Calculations on C2H5SH adsorbed on bare Cu(111) (coverage 1.14 per nm², intact) with r2SCAN+rVV10 yield a shortest bond from adsorbate S to surface Cu of 2.32 Å and a largest change in S-C bond length on adsorption of 0.019 Å.